Calculated properties

According to HSE06-D3(BJ)//r2SCAN+rVV10, the etch step (*O)SiF3 + ClF3(g) → *OClF2 + SiF4(g) (ClF3 breaking the last Si-O back bond; once the site has reacted with 1 HF) on α-quartz SiO2(0001) with 9.7 F per nm² (1.44 nm² cell) (remark: r2SCAN+rVV10 missed its lab check on barriers; a higher saddle may lie on the way; a lower path may exist; the saddle covers only a later part of the step; the saddle covers only part of the step) has a backward activation energy Ea,b (adsorbed products as reference) of 1.84 eV.

At the HISS level, silicon dangling bond backed by one germanium, one oxygen and one silicon atom near the interface of HfO₂/SiO₂ on Si₀.₅Ge₀.₅(001) strained to the silicon lattice (0.4 Å into the Si0.5Ge0.5 from interface 4, the lower (001) face of Si0.5Ge0.5 against SiO2, total charge 0, reaction: Si-H + H′2 → Si-H′ + HH′) (remark: one path at one site in one model; the products have a lower arrangement; the same calculation in HSE06 missed its lab check) shows an ETS − EFS of 1.84 eV and an energy change of the reaction (products minus reactants) of 0.63 eV.

At the r2SCAN+rVV10 level, the reaction MoO2Cl2 → MoO2Cl* + Cl* (dissociative adsorption) on clean Ir(111) (1.02 nm² slab cell) (remark: this method missed its lab check on barriers; a higher saddle may lie on the way; the saddle covers only a later part of the step; the saddle covers only part of the step) shows an energy barrier of the reverse step of 0.21 eV.

According to r²SCAN, a regular O atom near the interface of Al2O3 on cation-terminated In0.5Ga0.5As(001) (1.5 Å into the amorphous Al2O3 from interface 2, the lower cation-terminated (001) face of In0.5Ga0.5As against Al2O3, total charge +1, reaction: H in a bond of the channel → H on the interface's O) (remark: one path at one site in one model; the bonds that change differ from those named; the products have a lower arrangement; not checked against measurements) has an ETS − EFS of 1.55 eV and an energy change of the reaction (products minus reactants) of -0.65 eV.

According to r2SCAN+rVV10, an O vacancy near the interface of SiO₂ on the (0001) and (000-1) faces of 4H-SiC (5.2 Å into the amorphous SiO2 from interface 1, the Si face, (0001), of 4H-SiC against SiO2, total charge 0, reaction: Si-Si + a free H atom → Si• + H-Si, or a bridge of H) (remark: one path at one site in one model; more than one step, with one saddle converged; not checked against measurements) has an ETS − EFS of 1.94 eV.

At the HSE06-D3(BJ)//r2SCAN+rVV10 level, the etch step *Hf + *OH + HF(g) + NH3(g) → *Hf-F + H2O(g) + NH3(g) (HF turning OH into H2O, with NH3 as the proton's relay) on hydroxylated monoclinic HfO₂(001), with 7.6 bridging OH per nm² (lateral cell area of 1.06 nm²) (remark: not checked against measurements; a barrierless path may exist; a higher saddle may lie on the way; the product is barely a minimum; the saddle covers only a later part of the step; the saddle covers only part of the step) shows a transition-state energy relative to the adsorbed products of 0.03 eV.

According to RPBE, a regular Si-Si bond near the interface of SiO2 on relaxed Si0.25Ge0.75(001) (0.7 Å into the Si0.25Ge0.75 from interface 2, total charge 0, reaction: Si-Si + NH3 → Si-NH2 + H-Si) (remark: one path at one site in one model; an end point may not be fully relaxed; not checked against measurements) has an ETS − EFS of 1.99 eV.

According to RPBE//r2SCAN+rVV10, the etch step *Ta + *OH + HI(g) → *Ta-I + H2O(g) (HI turning OH into H2O) on amorphous Ta2O5 with 4.7 OH per nm² (at a site with one Ta that starts bonded to O at 1.86, O at 1.90, O at 1.93, O at 1.97, O at 2.16 and O at 2.17 Å, 1.27 nm² cell) (remark: not checked against measurements; a higher saddle may lie on the way; one patch of a glass that a learned potential made; the saddle covers only a later part of the step; the saddle covers only part of the step; the surface is metastable, as it has a lower form) has a backward activation energy Ea,b (adsorbed products as reference) of 0.14 eV.

At the RPBE//r2SCAN+rVV10 level, the ligand transfer F* + B(OCH3)3 → OCH3* + BF(OCH3)2, which hands OCH3 to a top Zn atom (originally bonded to 4 F and 1 O) on fluorinated hexagonal wurtzite (P6_3mc) ZnO(10-10) with 11.9 F/nm² (lateral cell area of 1.34 nm²) (remark: r2SCAN+rVV10 missed its lab check on barriers; a higher saddle may lie on the way; a lower path may exist; the saddle covers only part of the step; the surface is metastable, as it has a lower form) shows a transition-state energy relative to the adsorbed products of 0.13 eV.

According to rev-vdW-DF2//r2SCAN+rVV10, the etch step (*Si)(*SiH)2SiBr + Br(g) → (*SiH)2SiBr2 + *Si• (Br• breaking the Si-Si back bond) on Si(110) whose top-layer Si atoms each carry one H (lateral cell area of 1.25 nm²) (remark: r2SCAN+rVV10 missed its lab check on barriers; a barrierless path may exist; a lower path may exist; semilocal DFT tends to lower or remove radicals' barriers; the etchant has already bound at the start; the saddle covers only part of the step; the saddle may be that of another motion) has an Eb,rev of 0.55 eV.

At the rev-vdW-DF2//r2SCAN+rVV10 level, the reaction CH3* + H* → CH4(g) (recombinative desorption) at facing atoms of two dimer rows (Ge-CH3 and Ge-H) on otherwise clean Si(001)-2×1 (2.36 nm² cell) (remark: r2SCAN+rVV10 missed its lab check on barriers; a bare dimer is flat rather than buckled in some state; a state with two lone dangling bonds may have a lower, spin-polarized form; its electronic state is in doubt) shows an energy barrier of the reverse surface reaction, from adsorbed products of 0.99 eV.

At the ωB97M-V//r2SCAN+rVV10 level, the ligand transfer F* + Sn(acac)2 → acac* + SnF(acac), which hands acac to the added Zn atom (originally bonded to 5 F) on ZnF2(110) with one added ZnF2 unit (1.65 nm² cell) (remark: r2SCAN+rVV10 missed its lab check on barriers; a higher saddle may lie on the way; a lower path may exist; the saddle covers only a later part of the step; the saddle covers only part of the step) shows a reverse reaction barrier with an intermediate as the initial state of 0.40 eV.

At the rev-vdW-DF2//r2SCAN+rVV10 level, the etch step COF2(g) → COF (on 1 O and 1 Ti) + F (on 1 Ti) (COF2 breaking its C-F bond) on adsorbate-free anatase TiO₂(001) (lateral cell area of 1.28 nm²) (remark: not checked against measurements; a barrierless path may exist; a higher saddle may lie on the way; the path starts from an adduct; the saddle covers only a later part of the step; the saddle covers only part of the step; the surface is metastable, as it has a lower form) shows an Eb,rev of 0.98 eV.

According to HSE06, an O vacancy near the interface of amorphous SiO2 on β-Ga2O3(-201) (0.4 Å into the amorphous SiO2 from interface 1, total charge +2, reaction: H in the O vacancy + H on a nearby anion → the vacancy + H2) (remark: one path at one site in one model; an end point may not be fully relaxed; more than one step, with one saddle converged; the products have a lower arrangement; not checked against measurements) has an ETS − EFS of 1.07 eV.

At the r2SCAN+rVV10 level, the etch step (*Ge)GeF3 + H(g) → *Ge• + GeHF3(g) (H• breaking the last Ge-Ge back bond; once the site has reacted with 2 F2) on Ge(110) whose top-layer Ge atoms each carry one F (lateral cell area of 1.36 nm²) (remark: this method missed its lab check on barriers; a barrierless path may exist; other bonds change too; semilocal DFT tends to lower or remove radicals' barriers) shows a transition-state energy relative to the adsorbed products of 2.64 eV and an overall energy barrier, desorption included (largest energy rise from any state to any later state) of 0.71 eV.

According to RPBE//r2SCAN+rVV10, the reaction Ga(C2H5)3(g) + NH2* → NH(Ga(C2H5)2)* + C2H6(g) (exchange with a surface group; the two bonds swap partners) at a surface Al atom on H/AlN(0001), with the reaction site excluded from the H coverage (three out of four top-layer atoms carry H, as does an Al next to the site, 1.00 nm² simulation cell) (remark: not checked against measurements; a higher saddle may lie on the way; a lower path may exist; the saddle covers only a later part of the step; the saddle covers only part of the step; the saddle may be that of another motion; the surface rearranged as it relaxed) has a ΔE‡_rev (referenced to an intermediate) of 1.17 eV.

According to HSE06-D3(BJ)//r2SCAN+rVV10, the etch step (*N)2SiF2 + HF(g) + HF(g) → (*N)SiF3 + *NH + HF(g) (HF breaking the Si-N back bond, with a second HF as the proton's relay; once the site has reacted with 1 HF; the site also has a dative bond to *NH2) on β-Si₃N₄ (0001) slab with 6.0 surface NH₂ and 6.0 surface NH per square nanometer (lateral cell area of 1.50 nm²) (remark: r2SCAN+rVV10 missed its lab check on barriers; a barrierless path may exist; a higher saddle may lie on the way; a lower path may exist; the saddle covers only a later part of the step; the saddle covers only part of the step) has a transition-state energy relative to the adsorbed products of 0.74 eV.

According to HSE06, a Si dangling bond back-bonded to three O atoms near the interface of SiO₂ on Si₀.₅Ge₀.₅(001) strained to Si (3.6 Å into the amorphous SiO2 from interface 2, total charge 0, reaction: Si-H + NH3 → Si-NH2 + H2) (remark: one path at one site in one model; an end point may not be fully relaxed; the products have a lower arrangement; not checked against measurements) has an ETS − EFS of 1.63 eV.

At the r²SCAN level, an N dangling bond (backed by three Ga) near the interface of HfO2 on GaN(0001) (1.2 Å into the GaN from interface 2, the N face, (000-1), of GaN against HfO2, total charge 0, reaction: N• + H2 → N-H + H) (remark: one path at one site in one model; the released atom ends up bonded, not free; the products have a lower arrangement; not checked against measurements) shows an ETS − EFS of 2.27 eV and an energy change of the reaction (products minus reactants) of -2.03 eV.

At the rev-vdW-DF2//r2SCAN+rVV10 level, the etch step *RuI + *I → RuI2(g) (the Ru is an adatom, and takes I from the terrace) on Ru(0001) bearing 1.0 terrace I per nm² (lateral cell area of 1.01 nm²) (remark: not checked against measurements; its electronic state is in doubt) shows a transition-state energy relative to the adsorbed products of 0.06 eV.

According to RPBE//r2SCAN+rVV10, the etch step *Ga + *NH2 + HF(g) → *Ga-F + NH3(g) (HF turning NH2 into NH3; once the site has reacted with 1 HF) on GaN(10-10) surface passivated with one fluorine atom on every top-layer gallium and one hydrogen atom on every top-layer nitrogen (periodic slab with a lateral area of 0.99 nm²) (remark: not checked against measurements; a higher saddle may lie on the way; the saddle covers only a later part of the step; the saddle covers only part of the step) has a backward activation energy Ea,b (adsorbed products as reference) of 1.05 eV.

According to RPBE, a Si dangling bond (two O neighbors and one Si neighbor) near the interface between SiO₂ and Si₀.₇₅Ge₀.₂₅(110) pseudomorphically strained to Si (1.4 Å into the amorphous SiO2 from interface 1, total charge 0, reaction: Si-F + H2O → Si-OH + HF) (remark: one path at one site in one model; an end point may not be fully relaxed; more than one step, with one saddle converged; not checked against measurements) has an ETS − EFS of 0.93 eV.

At the HSE06 level, an O vacancy near the interface of amorphous La2O3 on amorphous HfO2 (1.3 Å into the amorphous HfO2 from interface 1, total charge +1, reaction: H in the O vacancy → the vacancy + H on a nearby anion) (remark: one path at one site in one model; the products have a lower arrangement; not checked against measurements) shows an ETS − EFS of 0.57 eV and an energy change of the reaction (products minus reactants) of 1.96 eV.

According to r²SCAN, an O vacancy near the interface of La-doped HfO2/SiO2 on Si(001) (4.8 Å into the amorphous HfO2 from interface 2, the first interface of SiO2 with HfO2, total charge 0, reaction: the O vacancy + H2 → 2 H on its cations) (remark: one path at one site in one model; not checked against measurements) has an ETS − EFS of 2.30 eV.